First-principles data

HSE run on interstitial H near the interface of SiO2 on the polar faces of 4H-SiC (model 3), 1.7 Å into the 4H-SiC from interface 1, the Si face, (0001), of 4H-SiC against SiO2, bonded to 1 C at charge +1, bonded to 3 Si at charge -1 (remark: one site in one model) finished: net spin moment of the cell at charge 0 = 1 μB, shortest bond length of the H atom, to C, charge state 0 = 1.180 Å, Q(H) from IAO analysis, charge state 0 = 0.11 e, Hirshfeld spin population of the most spin-polarized atom, Si, charge state 0 = 0.33 μB